Calculated properties

Compound & Space group & Case & Method & Remark & WF [eV] \\
\hline
TaMo$_8$ & I4/mmm & (1 1 0) surface, 20.0 Å film & HISS & - & 4.6 \\
Ti2NbSb & P4/mmm & (110) surface, 9.7 Å film & r²SCAN & - & 4.3 \\
Zr$_5$Ga$_3$ & - & (101)-oriented slab, about 7 Å thick, with Si for the outermost Ga & GGA-PBEsol & - & 3.7 \\
ordered NiSe$_{0.5}$S$_{1.5}$ & - & P-for-Se substitution (P$_{Se}$) in a sheet, 1 in 6 & GAM & - & 5.5 \\
μ-phase Ta$_7$Ni$_6$ & - & (10$\bar{1}$1) surface, 8.3 Å film & r²SCAN+rVV10 & - & 4.4 \\
VRh$_5$ & - & (010)-oriented slab, about 11 Å thick & optB88-vdW & - & 5.1 \\
ZrVTe$_4$ & P2/m & nanosheet, 2 layers & r²SCAN+rVV10 & - & 5.3 \\
ordered Ba$_{0.5}$Sr$_{0.5}$Au$_2$ & P6/mmm & (11$\bar{2}$0) surface, 4.8 Å film & PBEsol+D3(BJ) & doubtful & 4.3 \\